PET-OMat-S (machine-learned potential) predicts that a neutral Se vacancy defect in triclinic Re₂SeTe₃ [P1̄] (36-atom supercell, referenced to the pure elements) (remark: doubtful: it includes the strain energy of another functional's geometry) has a ΔE_f of 2.60 eV.

r²SCAN gives a neutral As vacancy defect (next to 4 In) in trigonal AlIn₃P₂As₂ [P3m1] (supercell of 32 atoms) a mean outward relaxation of the nearest neighbours around the defect of -0.119 angstrom and a max. displacement of host atoms of 0.620 angstrom.

HISS predicts that tetragonal MgC₂ [P4₂/mnm] has a theoretical E_g (direct) of 4.455 eV.

r²SCAN+SOC gives TaNb6Mo2 [C2/m] a density of states within about 0.2 eV of the Fermi energy of 1.039 states/eV per atom.

GGA-PBEsol gives Mn substituting for Ti (8-fold site) in Ti5Ge3O [P63/mcm] (1 in 20) a density of states within about 0.4 eV of the Fermi energy of 0.603 states/eV per atom.

HSE06+D3(BJ) predicts that a neutral Se vacancy (site 9 of 9) in Pt5SSe9 [P3m1] (60-atom cell, from the pure elements) (remark: doubtful: it includes the strain energy of another functional's geometry) has a ΔE_f of 2.63 eV.

GGA-PBEsol gives trigonal RhNiF₆ [P312] a theoretical energy gap of 0.00 eV.

PET-OMat-S (machine-learned potential) gives a (1 0 0)-oriented surface of orthorhombic NiSi [Pmmn] (film thickness 8.8 Å) a surface energy γ of 1.61 J m-2.